Simulation summary

Task: estimate the HSE06 result for a nearest-neighbor Hᵢ–Ca_Hf pair in monoclinic HfO₂ (charge 0, spin 1/2, about C1 symmetry, nucleus: Hf with 7 O at 2.07 to 2.16 Å, 2.07 Å from the atom with the most spin) (remark: this charge is never the stable one).
Answer: spin density integrated over the atom's Voronoi cell -0.018 electrons, N_s↑ − N_s↓ in the atom's PAW sphere -0.001 electrons, PAW-sphere p spin population of the atom -0.001 electrons and d contribution to the site's PAW-sphere spin magnetisation -0.018 electrons